| compound | symmetry | case | functional | result |
|---|---|---|---|---|
| tetragonal Al₃Zr | - | - | TPSS | DOS within ~0.4 eV of EF 0.270 states/eV per atom |
| MoNiP | P-62m | - | DFT-PBE | DOS within ~0.4 eV of EF 0.653 states/eV per atom |
| Nb₂Hf₂ZrN₅ | Imm2, #44 | - | DFT-PBEsol | DOS within ~0.4 eV of EF 0.386 states/eV per atom |
| CuSr₂O₂Br₂ | I4/mmm, #139 | neutral Br monovacancy, 35-atom cell | r²SCAN+D3(BJ) | DOS within ~0.4 eV of EF 0.096 states/eV per atom |
| Ni₂ThGe₂ | I4/mmm, #139 | Sb at the Ge position, under +0.75% of biaxial strain in the (001) plane (on the ordered crystal's own axes), 1 in 10 | DFT-PBEsol | DOS within ~0.4 eV of EF 0.573 states/eV per atom |
| RuIr3O8 | Cmmm | neutral Ru-on-Ir antisite (site 1 of 2), 24-atom cell | SCAN | DOS within ~0.4 eV of EF 0.470 states/eV per atom |
| Ti4S2Se3Te3 | P3m1 | Sb substituting for Ti (next to 3 S and 3 Se), 25% Sb | DFT (LDA) | DOS within ~0.4 eV of EF 0.672 states/eV per atom |
| NiPt3GeSi3 | Pm | - | DFT-PBE | DOS within ~0.4 eV of EF 0.286 states/eV per atom; energy relative to the composition-weighted average of Ni₄GeSi₃ and Pt₄GeSi₃ in their Pm forms -0.933 meV/atom |